Crystal	Symmetry	Functional	Remark	Result
ZrSn2S4Se2	C2/m	PET-MAD-S 1.6+D3(BJ) (machine-learned potential)	-	atomic volume 24.0 Å3/atom
Y2Ga4AlInN8	Amm2	PET-OMat-S (machine-learned potential)	-	bulk modulus K 138 GPa
Zr4HfSiN2	P-6m2	HSE12s	-	atomic volume 16.5 Å3/atom
BaScPd2Sb2	P-3m1	MACE-MPA-0 (machine-learned potential)	without LO-TO splitting	highest optical phonon frequency at Γ 163 cm⁻¹